Simulation summary

* Cs2NaO4V [P21/m]: r2SCAN+rVV10 lattice thermal conductivity along a at 300 K by the Boltzmann equation in r2SCAN 1.05 W/(m K), lattice thermal conductivity along b at 300 K by the Boltzmann equation in r2SCAN 1.15 W/(m K), lattice thermal conductivity along c at 300 K by the Boltzmann equation in r2SCAN 0.94 W/(m K), free path beyond which half of the heat is carried at 300 K by the Boltzmann equation in r2SCAN 13.1 nm, mean lattice thermal conductivity with one isotope of each element at 300 K by the Boltzmann equation in r2SCAN 1.05 W/(m K), share of the heat-carrying phonons' scattering that is by four-phonon collisions at 300 K by the Boltzmann equation in r2SCAN 23.2 %
* Be4Te3Se [P-4m2]: r2SCAN meta-GGA lattice thermal conductivity along a at 300 K by the Boltzmann equation in r2SCAN 44.35 W/(m K), lattice thermal conductivity along b at 300 K by the Boltzmann equation in r2SCAN 44.35 W/(m K), lattice thermal conductivity along c at 300 K by the Boltzmann equation in r2SCAN 30.46 W/(m K), free path beyond which half of the heat is carried at 300 K by the Boltzmann equation in r2SCAN 119.9 nm, mean lattice thermal conductivity with one isotope of each element at 300 K by the Boltzmann equation in r2SCAN 54.80 W/(m K), share of the heat-carrying phonons' scattering that is by four-phonon collisions at 300 K by the Boltzmann equation in r2SCAN 6.3 %
* CdInPSe [R3m]: r2SCAN+rVV10 lattice thermal conductivity along a at 300 K by the Boltzmann equation in r2SCAN 10.16 W/(m K), lattice thermal conductivity along b at 300 K by the Boltzmann equation in r2SCAN 10.16 W/(m K), lattice thermal conductivity along c at 300 K by the Boltzmann equation in r2SCAN 8.70 W/(m K), free path beyond which half of the heat is carried at 300 K by the Boltzmann equation in r2SCAN 130.9 nm, mean lattice thermal conductivity with one isotope of each element at 300 K by the Boltzmann equation in r2SCAN 9.83 W/(m K), share of the heat-carrying phonons' scattering that is by four-phonon collisions at 300 K by the Boltzmann equation in r2SCAN 22.9 %
* GeN4Sr4 [P21/c]: r2SCAN meta-GGA lattice thermal conductivity along a at 300 K by the Boltzmann equation in r2SCAN 2.32 W/(m K), lattice thermal conductivity along b at 300 K by the Boltzmann equation in r2SCAN 1.66 W/(m K), lattice thermal conductivity along c at 300 K by the Boltzmann equation in r2SCAN 1.63 W/(m K), free path beyond which half of the heat is carried at 300 K by the Boltzmann equation in r2SCAN 29.2 nm, mean lattice thermal conductivity with one isotope of each element at 300 K by the Boltzmann equation in r2SCAN 1.88 W/(m K), share of the heat-carrying phonons' scattering that is by four-phonon collisions at 300 K by the Boltzmann equation in r2SCAN 7.0 %
* As2BeGe [I-42d]: r2SCAN+rVV10 lattice thermal conductivity along a at 300 K by the Boltzmann equation in r2SCAN 47.61 W/(m K), lattice thermal conductivity along b at 300 K by the Boltzmann equation in r2SCAN 47.61 W/(m K), lattice thermal conductivity along c at 300 K by the Boltzmann equation in r2SCAN 45.95 W/(m K), free path beyond which half of the heat is carried at 300 K by the Boltzmann equation in r2SCAN 379.3 nm, mean lattice thermal conductivity with one isotope of each element at 300 K by the Boltzmann equation in r2SCAN 49.71 W/(m K), share of the heat-carrying phonons' scattering that is by four-phonon collisions at 300 K by the Boltzmann equation in r2SCAN 6.1 %
* GaNd3O6 [Cmc21]: r2SCAN meta-GGA lattice thermal conductivity along a at 300 K by the Boltzmann equation in r2SCAN 4.41 W/(m K), lattice thermal conductivity along b at 300 K by the Boltzmann equation in r2SCAN 3.77 W/(m K), lattice thermal conductivity along c at 300 K by the Boltzmann equation in r2SCAN 5.84 W/(m K), free path beyond which half of the heat is carried at 300 K by the Boltzmann equation in r2SCAN 63.7 nm, mean lattice thermal conductivity with one isotope of each element at 300 K by the Boltzmann equation in r2SCAN 4.71 W/(m K), share of the heat-carrying phonons' scattering that is by four-phonon collisions at 300 K by the Boltzmann equation in r2SCAN 5.0 %
* Bi2CaO9Ta2 [Cmc21]: r2SCAN meta-GGA lattice thermal conductivity along a at 300 K by the Boltzmann equation in r2SCAN 0.88 W/(m K), lattice thermal conductivity along b at 300 K by the Boltzmann equation in r2SCAN 1.84 W/(m K), lattice thermal conductivity along c at 300 K by the Boltzmann equation in r2SCAN 1.82 W/(m K), free path beyond which half of the heat is carried at 300 K by the Boltzmann equation in r2SCAN 1.7 nm, mean lattice thermal conductivity with one isotope of each element at 300 K by the Boltzmann equation in r2SCAN 1.52 W/(m K), share of the heat-carrying phonons' scattering that is by four-phonon collisions at 300 K by the Boltzmann equation in r2SCAN 17.0 %
* MgCd2ZnSe4 [I-4]: r2SCAN+rVV10 lattice thermal conductivity along a at 300 K by the Boltzmann equation in r2SCAN 5.21 W/(m K), lattice thermal conductivity along b at 300 K by the Boltzmann equation in r2SCAN 5.21 W/(m K), lattice thermal conductivity along c at 300 K by the Boltzmann equation in r2SCAN 4.80 W/(m K), free path beyond which half of the heat is carried at 300 K by the Boltzmann equation in r2SCAN 139.4 nm, mean lattice thermal conductivity with one isotope of each element at 300 K by the Boltzmann equation in r2SCAN 5.17 W/(m K), share of the heat-carrying phonons' scattering that is by four-phonon collisions at 300 K by the Boltzmann equation in r2SCAN 18.0 %
* t-LaO4V: r2SCAN meta-GGA lattice thermal conductivity along a at 300 K by the Boltzmann equation in r2SCAN 7.08 W/(m K), lattice thermal conductivity along b at 300 K by the Boltzmann equation in r2SCAN 7.08 W/(m K), lattice thermal conductivity along c at 300 K by the Boltzmann equation in r2SCAN 9.96 W/(m K), free path beyond which half of the heat is carried at 300 K by the Boltzmann equation in r2SCAN 37.8 nm, mean lattice thermal conductivity with one isotope of each element at 300 K by the Boltzmann equation in r2SCAN 8.05 W/(m K), share of the heat-carrying phonons' scattering that is by four-phonon collisions at 300 K by the Boltzmann equation in r2SCAN 8.0 %
* GeAsSe [Pnna]: r2SCAN+rVV10 lattice thermal conductivity along a at 300 K by the Boltzmann equation in r2SCAN 4.83 W/(m K), lattice thermal conductivity along b at 300 K by the Boltzmann equation in r2SCAN 5.25 W/(m K), lattice thermal conductivity along c at 300 K by the Boltzmann equation in r2SCAN 0.80 W/(m K), free path beyond which half of the heat is carried at 300 K by the Boltzmann equation in r2SCAN 48.4 nm, mean lattice thermal conductivity with one isotope of each element at 300 K by the Boltzmann equation in r2SCAN 3.74 W/(m K), share of the heat-carrying phonons' scattering that is by four-phonon collisions at 300 K by the Boltzmann equation in r2SCAN 10.0 %
* Y6FeSi2S14 [P3]: r2SCAN meta-GGA (remark: without scattering by spins) lattice thermal conductivity along a at 300 K by the Boltzmann equation in r2SCAN 0.93 W/(m K), lattice thermal conductivity along b at 300 K by the Boltzmann equation in r2SCAN 0.93 W/(m K), lattice thermal conductivity along c at 300 K by the Boltzmann equation in r2SCAN 1.23 W/(m K), mean lattice thermal conductivity with one isotope of each element at 300 K by the Boltzmann equation in r2SCAN 1.04 W/(m K), lattice thermal conductivity in its best direction at 300 K by the Boltzmann equation in r2SCAN 1.23 W/(m K)
* CuGa5Te8 [P-42m]: r2SCAN+rVV10 lattice thermal conductivity along a at 300 K by the Boltzmann equation in r2SCAN 5.10 W/(m K), lattice thermal conductivity along b at 300 K by the Boltzmann equation in r2SCAN 5.10 W/(m K), lattice thermal conductivity along c at 300 K by the Boltzmann equation in r2SCAN 3.94 W/(m K), free path beyond which half of the heat is carried at 300 K by the Boltzmann equation in r2SCAN 73.3 nm, mean lattice thermal conductivity with one isotope of each element at 300 K by the Boltzmann equation in r2SCAN 4.81 W/(m K), share of the heat-carrying phonons' scattering that is by four-phonon collisions at 300 K by the Boltzmann equation in r2SCAN 8.8 %
* cubic Ge2In2O7: r2SCAN meta-GGA lattice thermal conductivity along a at 300 K by the Boltzmann equation in r2SCAN 2.54 W/(m K), lattice thermal conductivity along b at 300 K by the Boltzmann equation in r2SCAN 2.54 W/(m K), lattice thermal conductivity along c at 300 K by the Boltzmann equation in r2SCAN 2.54 W/(m K), free path beyond which half of the heat is carried at 300 K by the Boltzmann equation in r2SCAN 4.3 nm, mean lattice thermal conductivity with one isotope of each element at 300 K by the Boltzmann equation in r2SCAN 2.55 W/(m K), share of the heat-carrying phonons' scattering that is by four-phonon collisions at 300 K by the Boltzmann equation in r2SCAN 22.4 %
* As4Ga4SZn [R3m]: r2SCAN meta-GGA lattice thermal conductivity along a at 300 K by the Boltzmann equation in r2SCAN 22.22 W/(m K), lattice thermal conductivity along b at 300 K by the Boltzmann equation in r2SCAN 22.22 W/(m K), lattice thermal conductivity along c at 300 K by the Boltzmann equation in r2SCAN 17.00 W/(m K), free path beyond which half of the heat is carried at 300 K by the Boltzmann equation in r2SCAN 198.5 nm, mean lattice thermal conductivity with one isotope of each element at 300 K by the Boltzmann equation in r2SCAN 20.86 W/(m K), share of the heat-carrying phonons' scattering that is by four-phonon collisions at 300 K by the Boltzmann equation in r2SCAN 9.0 %
* YAgTe2 [P-421m]: r2SCAN+rVV10 lattice thermal conductivity along a at 300 K by the Boltzmann equation in r2SCAN 1.13 W/(m K), lattice thermal conductivity along b at 300 K by the Boltzmann equation in r2SCAN 1.13 W/(m K), lattice thermal conductivity along c at 300 K by the Boltzmann equation in r2SCAN 1.13 W/(m K), free path beyond which half of the heat is carried at 300 K by the Boltzmann equation in r2SCAN 20.2 nm, mean lattice thermal conductivity with one isotope of each element at 300 K by the Boltzmann equation in r2SCAN 1.13 W/(m K), share of the heat-carrying phonons' scattering that is by four-phonon collisions at 300 K by the Boltzmann equation in r2SCAN 13.3 %
* tetragonal Al2S3: r2SCAN meta-GGA lattice thermal conductivity along a at 300 K by the Boltzmann equation in r2SCAN 6.16 W/(m K), lattice thermal conductivity along b at 300 K by the Boltzmann equation in r2SCAN 6.16 W/(m K), lattice thermal conductivity along c at 300 K by the Boltzmann equation in r2SCAN 5.82 W/(m K), free path beyond which half of the heat is carried at 300 K by the Boltzmann equation in r2SCAN 70.0 nm, mean lattice thermal conductivity with one isotope of each element at 300 K by the Boltzmann equation in r2SCAN 6.06 W/(m K), share of the heat-carrying phonons' scattering that is by four-phonon collisions at 300 K by the Boltzmann equation in r2SCAN 3.5 %
* OZn [F-43m]: r2SCAN meta-GGA lattice thermal conductivity along a at 300 K by the Boltzmann equation in r2SCAN 53.11 W/(m K), lattice thermal conductivity along b at 300 K by the Boltzmann equation in r2SCAN 53.11 W/(m K), lattice thermal conductivity along c at 300 K by the Boltzmann equation in r2SCAN 53.11 W/(m K), free path beyond which half of the heat is carried at 300 K by the Boltzmann equation in r2SCAN 123.7 nm, mean lattice thermal conductivity with one isotope of each element at 300 K by the Boltzmann equation in r2SCAN 59.69 W/(m K), share of the heat-carrying phonons' scattering that is by four-phonon collisions at 300 K by the Boltzmann equation in r2SCAN 13.6 %; vs experimental value: OZn (P63mc): thermal conductivity = 54 W/(m K) (single crystal, along c, 300 K); OZn (wurtzite, P63mc): thermal conductivity = 60 W/(m K) (in the basal plane)
* La2OSn [P4/nmm]: r2SCAN meta-GGA (remark: without scattering by electrons; metallic, and in good metals electrons carry most of the heat; the lattice part leaves out scattering by electrons, so may be too high) lattice thermal conductivity along a at 300 K by the Boltzmann equation in r2SCAN 8.07 W/(m K), lattice thermal conductivity along b at 300 K by the Boltzmann equation in r2SCAN 8.07 W/(m K), lattice thermal conductivity along c at 300 K by the Boltzmann equation in r2SCAN 3.28 W/(m K), mean lattice thermal conductivity with one isotope of each element at 300 K by the Boltzmann equation in r2SCAN 6.59 W/(m K), lattice thermal conductivity in its best direction at 300 K by the Boltzmann equation in r2SCAN 8.07 W/(m K)
* NiS14Si2Y6 [P3]: r2SCAN meta-GGA (remark: without scattering by spins) lattice thermal conductivity along a at 300 K by the Boltzmann equation in r2SCAN 1.70 W/(m K), lattice thermal conductivity along b at 300 K by the Boltzmann equation in r2SCAN 1.70 W/(m K), lattice thermal conductivity along c at 300 K by the Boltzmann equation in r2SCAN 1.89 W/(m K), mean lattice thermal conductivity with one isotope of each element at 300 K by the Boltzmann equation in r2SCAN 1.78 W/(m K), lattice thermal conductivity in its best direction at 300 K by the Boltzmann equation in r2SCAN 1.89 W/(m K)
* PtSeSn [P213]: r2SCAN+rVV10 lattice thermal conductivity along a at 300 K by the Boltzmann equation in r2SCAN 11.99 W/(m K), lattice thermal conductivity along b at 300 K by the Boltzmann equation in r2SCAN 11.99 W/(m K), lattice thermal conductivity along c at 300 K by the Boltzmann equation in r2SCAN 11.99 W/(m K), free path beyond which half of the heat is carried at 300 K by the Boltzmann equation in r2SCAN 141.4 nm, mean lattice thermal conductivity with one isotope of each element at 300 K by the Boltzmann equation in r2SCAN 12.24 W/(m K), share of the heat-carrying phonons' scattering that is by four-phonon collisions at 300 K by the Boltzmann equation in r2SCAN 2.9 %
* AgAsGa2Se2 [I-4m2]: r2SCAN+rVV10 lattice thermal conductivity along a at 300 K by the Boltzmann equation in r2SCAN 2.19 W/(m K), lattice thermal conductivity along b at 300 K by the Boltzmann equation in r2SCAN 2.19 W/(m K), lattice thermal conductivity along c at 300 K by the Boltzmann equation in r2SCAN 0.71 W/(m K), free path beyond which half of the heat is carried at 300 K by the Boltzmann equation in r2SCAN 9.5 nm, mean lattice thermal conductivity with one isotope of each element at 300 K by the Boltzmann equation in r2SCAN 1.72 W/(m K), share of the heat-carrying phonons' scattering that is by four-phonon collisions at 300 K by the Boltzmann equation in r2SCAN 27.0 %
* Be2CuGaS4 [I-42m]: r2SCAN meta-GGA lattice thermal conductivity along a at 300 K by the Boltzmann equation in r2SCAN 21.30 W/(m K), lattice thermal conductivity along b at 300 K by the Boltzmann equation in r2SCAN 21.30 W/(m K), lattice thermal conductivity along c at 300 K by the Boltzmann equation in r2SCAN 17.57 W/(m K), free path beyond which half of the heat is carried at 300 K by the Boltzmann equation in r2SCAN 174.8 nm, mean lattice thermal conductivity with one isotope of each element at 300 K by the Boltzmann equation in r2SCAN 20.51 W/(m K), share of the heat-carrying phonons' scattering that is by four-phonon collisions at 300 K by the Boltzmann equation in r2SCAN 10.5 %
* Mg2ScCr3S8 [R-3m]: r2SCAN meta-GGA (remark: without scattering by spins) lattice thermal conductivity along a at 300 K by the Boltzmann equation in r2SCAN 15.15 W/(m K), lattice thermal conductivity along b at 300 K by the Boltzmann equation in r2SCAN 15.15 W/(m K), lattice thermal conductivity along c at 300 K by the Boltzmann equation in r2SCAN 15.39 W/(m K), mean lattice thermal conductivity with one isotope of each element at 300 K by the Boltzmann equation in r2SCAN 15.41 W/(m K), lattice thermal conductivity in its best direction at 300 K by the Boltzmann equation in r2SCAN 15.39 W/(m K)
* Zn3InGaO6 [R3m]: r2SCAN meta-GGA lattice thermal conductivity along a at 300 K by the Boltzmann equation in r2SCAN 27.74 W/(m K), lattice thermal conductivity along b at 300 K by the Boltzmann equation in r2SCAN 27.74 W/(m K), lattice thermal conductivity along c at 300 K by the Boltzmann equation in r2SCAN 14.25 W/(m K), free path beyond which half of the heat is carried at 300 K by the Boltzmann equation in r2SCAN 124.1 nm, mean lattice thermal conductivity with one isotope of each element at 300 K by the Boltzmann equation in r2SCAN 24.18 W/(m K), share of the heat-carrying phonons' scattering that is by four-phonon collisions at 300 K by the Boltzmann equation in r2SCAN 7.3 %
* HfS3 [P21/m]: r2SCAN+rVV10 lattice thermal conductivity along a at 300 K by the Boltzmann equation in r2SCAN 11.26 W/(m K), lattice thermal conductivity along b at 300 K by the Boltzmann equation in r2SCAN 24.34 W/(m K), lattice thermal conductivity along c at 300 K by the Boltzmann equation in r2SCAN 1.77 W/(m K), free path beyond which half of the heat is carried at 300 K by the Boltzmann equation in r2SCAN 94.8 nm, mean lattice thermal conductivity with one isotope of each element at 300 K by the Boltzmann equation in r2SCAN 12.52 W/(m K), share of the heat-carrying phonons' scattering that is by four-phonon collisions at 300 K by the Boltzmann equation in r2SCAN 8.5 %
* BaGa2As2 [P21/c]: r2SCAN meta-GGA lattice thermal conductivity along a at 300 K by the Boltzmann equation in r2SCAN 1.92 W/(m K), lattice thermal conductivity along b at 300 K by the Boltzmann equation in r2SCAN 2.05 W/(m K), lattice thermal conductivity along c at 300 K by the Boltzmann equation in r2SCAN 2.56 W/(m K), free path beyond which half of the heat is carried at 300 K by the Boltzmann equation in r2SCAN 31.1 nm, mean lattice thermal conductivity with one isotope of each element at 300 K by the Boltzmann equation in r2SCAN 2.13 W/(m K), share of the heat-carrying phonons' scattering that is by four-phonon collisions at 300 K by the Boltzmann equation in r2SCAN 5.0 %
* BaCuSiTe3 [Pc]: r2SCAN meta-GGA lattice thermal conductivity along a at 300 K by the Boltzmann equation in r2SCAN 0.35 W/(m K), lattice thermal conductivity along b at 300 K by the Boltzmann equation in r2SCAN 0.33 W/(m K), lattice thermal conductivity along c at 300 K by the Boltzmann equation in r2SCAN 0.32 W/(m K), free path beyond which half of the heat is carried at 300 K by the Boltzmann equation in r2SCAN 15.2 nm, mean lattice thermal conductivity with one isotope of each element at 300 K by the Boltzmann equation in r2SCAN 0.34 W/(m K), share of the heat-carrying phonons' scattering that is by four-phonon collisions at 300 K by the Boltzmann equation in r2SCAN 14.0 %
* Sr2PrSbO6 [P21/c]: r2SCAN meta-GGA lattice thermal conductivity along a at 300 K by the Boltzmann equation in r2SCAN 2.46 W/(m K), lattice thermal conductivity along b at 300 K by the Boltzmann equation in r2SCAN 2.39 W/(m K), lattice thermal conductivity along c at 300 K by the Boltzmann equation in r2SCAN 2.33 W/(m K), free path beyond which half of the heat is carried at 300 K by the Boltzmann equation in r2SCAN 22.6 nm, mean lattice thermal conductivity with one isotope of each element at 300 K by the Boltzmann equation in r2SCAN 2.48 W/(m K), share of the heat-carrying phonons' scattering that is by four-phonon collisions at 300 K by the Boltzmann equation in r2SCAN 11.6 %
* LuMn2O5 [Pbam]: r2SCAN meta-GGA (remark: without scattering by spins) lattice thermal conductivity along a at 300 K by the Boltzmann equation in r2SCAN 5.80 W/(m K), lattice thermal conductivity along b at 300 K by the Boltzmann equation in r2SCAN 7.87 W/(m K), lattice thermal conductivity along c at 300 K by the Boltzmann equation in r2SCAN 9.66 W/(m K), mean lattice thermal conductivity with one isotope of each element at 300 K by the Boltzmann equation in r2SCAN 7.82 W/(m K), lattice thermal conductivity in its best direction at 300 K by the Boltzmann equation in r2SCAN 9.66 W/(m K)
* O6RuY3 [R-3]: r2SCAN meta-GGA (remark: without scattering by spins) lattice thermal conductivity along a at 300 K by the Boltzmann equation in r2SCAN 8.34 W/(m K), lattice thermal conductivity along b at 300 K by the Boltzmann equation in r2SCAN 8.34 W/(m K), lattice thermal conductivity along c at 300 K by the Boltzmann equation in r2SCAN 6.23 W/(m K), mean lattice thermal conductivity with one isotope of each element at 300 K by the Boltzmann equation in r2SCAN 7.66 W/(m K), lattice thermal conductivity in its best direction at 300 K by the Boltzmann equation in r2SCAN 8.34 W/(m K)
* CuGaSe4Sn [I-4]: r2SCAN meta-GGA lattice thermal conductivity along a at 300 K by the Boltzmann equation in r2SCAN 4.95 W/(m K), lattice thermal conductivity along b at 300 K by the Boltzmann equation in r2SCAN 4.95 W/(m K), lattice thermal conductivity along c at 300 K by the Boltzmann equation in r2SCAN 6.07 W/(m K), free path beyond which half of the heat is carried at 300 K by the Boltzmann equation in r2SCAN 89.7 nm, mean lattice thermal conductivity with one isotope of each element at 300 K by the Boltzmann equation in r2SCAN 5.43 W/(m K), share of the heat-carrying phonons' scattering that is by four-phonon collisions at 300 K by the Boltzmann equation in r2SCAN 10.5 %
* C2CaO6Zn [R-3]: r2SCAN meta-GGA lattice thermal conductivity along a at 300 K by the Boltzmann equation in r2SCAN 4.51 W/(m K), lattice thermal conductivity along b at 300 K by the Boltzmann equation in r2SCAN 4.51 W/(m K), lattice thermal conductivity along c at 300 K by the Boltzmann equation in r2SCAN 3.87 W/(m K), free path beyond which half of the heat is carried at 300 K by the Boltzmann equation in r2SCAN 14.3 nm, mean lattice thermal conductivity with one isotope of each element at 300 K by the Boltzmann equation in r2SCAN 4.32 W/(m K), share of the heat-carrying phonons' scattering that is by four-phonon collisions at 300 K by the Boltzmann equation in r2SCAN 11.5 %